r2SCAN with a full core hole gives an O atom (neighbours Ga at 1.86 Å (which has 4 O), Zn at 1.94 Å (4 O), In at 2.09 Å (5 O)) in amorphous InGaZnO₄ generated with a cooling rate of 3 K/ps (pristine, quenched model 1, 1 eV broadening, energies calibrated against the measured ZnO peak) (remark: not checked against measurements; a learned potential made the glass) a peak cross-section of the O K-edge absorption (1st of 3 peaks) of 0.96 Mb, a peak cross-section of the O K-edge absorption (2nd of 3 peaks) of 0.83 Mb and a peak cross-section of the O K-edge absorption (3rd of 3 peaks) of 0.46 Mb.